Calculated properties

Ca$_2$H$_2$O$_2$ClBr in P3m1
functional: DFT-PBEsol
remark: without LO-TO splitting
highest Γ-point phonon frequency: 3596 1/cm

InAl$_5$P$_6$ in R3
functional: PET-OMat-S (machine-learned potential)
remark: without LO-TO splitting
highest Γ-point phonon frequency: 432 1/cm